Simulation summary

Co6PtNi [P-6m2] / WC / magnetization M: 1.36 μB per atom